LAK on r2SCAN geometries predicts that an O atom (bonded to 2 In and 1 Ga; 3.86 Å from the defect) at interstitial H (charge -1; as a hydroxyl; nearest metals Ga at 2.4 Å, Zn at 2.6 Å, Ga at 2.6 Å, In at 2.7 Å and In at 2.9 Å) in amorphous InGaZnO₄ quenched at 3 K/ps (remark: such values missed their lab check; a learned potential made the glass; metals trap two of the electrons, and in HSE06 such forms are almost never as stable as charge +1; includes a lasting rearrangement of the glass) has a quadrupole coupling C_Q of ¹⁷O of 5.08 MHz.
DFT (r2SCAN) gives an O atom (bonded to 1 In and 3 Zn; 3.40 Å from the defect) at an O vacancy holding one H (charge +1; as H on metal; the missing O was bonded to 2 In and 1 Zn; nearest metals Zn at 1.8 Å, In at 2.1 Å, Zn at 2.7 Å, In at 2.7 Å and Zn at 2.9 Å) in amorphous indium-zinc oxide (1:3 In:Zn) (remark: such values missed their lab check; a learned potential made the glass; includes a lasting rearrangement of the glass) a quadrupole coupling C_Q of ¹⁷O of 3.19 MHz and a field-gradient asymmetry η of 0.49.
HSE06 on r2SCAN geometries gives an O atom (bonded to 2 In and 1 Zn; to 3 In without the defect; 2.62 Å from the defect) at interstitial H (charge -1; as a hydroxyl; nearest metals Zn at 2.4 Å, Zn at 2.5 Å, Zn at 2.6 Å, In at 2.8 Å and Zn at 3.1 Å) in amorphous In-Ga-Zn-O (In:Ga:Zn = 1:1:2) (remark: such values missed their lab check; a learned potential made the glass; it may ionize in a larger cell; metals trap two of the electrons, and in HSE06 such forms are almost never as stable as charge +1) a quadrupole coupling C_Q of ¹⁷O of 5.46 MHz.
LAK on r2SCAN geometries gives an O atom (bonded to 1 Ga and 2 Zn; 2.73 Å from the defect) at an O vacancy holding two H (charge +2; as one H on metal and a hydroxyl; the missing O was bonded to 4 Zn; nearest metals Zn at 2.0 Å, Zn at 2.3 Å, Zn at 2.3 Å, Zn at 2.3 Å and Zn at 3.5 Å) in amorphous In-Ga-Zn-O (In:Ga:Zn = 1:1:4) (remark: such values missed their lab check; a learned potential made the glass) a quadrupole coupling C_Q of ¹⁷O of 4.50 MHz.
LAK on r2SCAN geometries predicts that an O atom (bonded to 1 In and 3 Zn; 3.28 Å from the defect) at an O vacancy holding one H (charge +1; as H on metal; the missing O was bonded to 2 Ga and 1 Zn; nearest metals Ga at 1.8 Å, Zn at 2.3 Å, Ga at 2.3 Å, Zn at 3.1 Å and Ga at 3.1 Å) in amorphous In-Ga-Zn oxide (In:Ga:Zn = 1:3:6) (remark: such values missed their lab check; a learned potential made the glass) has a quadrupole coupling C_Q of ¹⁷O of 1.89 MHz.
DFT (r2SCAN) predicts that an O atom (bonded to 4 In; 3.51 Å from the defect) at an O vacancy (charge +2; the missing O was bonded to 3 In; nearest metals In at 2.2 Å, In at 2.3 Å, In at 2.3 Å, In at 3.6 Å and In at 3.6 Å) in amorphous indium-gallium oxide (3:1 In:Ga) (remark: such values missed their lab check; a learned potential made the glass) has a quadrupole coupling C_Q of ¹⁷O of 1.48 MHz and a field-gradient asymmetry η of 0.41.
LAK on r2SCAN geometries gives an O atom (bonded to 3 In; 1.89 Å from the defect) at an O vacancy (charge +2; the missing O was bonded to 4 In; nearest metals In at 2.0 Å, In at 2.1 Å, In at 2.3 Å, In at 2.6 Å and In at 3.4 Å) in amorphous In-Zn oxide (In:Zn = 2:1) (remark: such values missed their lab check; a learned potential made the glass) a quadrupole coupling C_Q of ¹⁷O of 5.07 MHz.
LAK on r2SCAN geometries predicts that an O atom (bonded to 4 Zn; 3.91 Å from the defect) at interstitial H (charge +1; as a hydroxyl; nearest metals Zn at 2.4 Å, Zn at 2.4 Å, Zn at 2.6 Å, Zn at 2.7 Å and Zn at 2.7 Å) in amorphous indium-zinc oxide (1:5 In:Zn) (remark: such values missed their lab check; a learned potential made the glass) has a quadrupole coupling C_Q of ¹⁷O of 1.07 MHz.